DFT results

Formula  Symmetry  System  Functional  Calculated smallest direct gap [eV]
hexagonal RbBeP  P6_3/mmc  -  DFT-LDA  0.793
CIn4Cl6O  R3m  at 1 GPa  rMS-RPBEl  2.146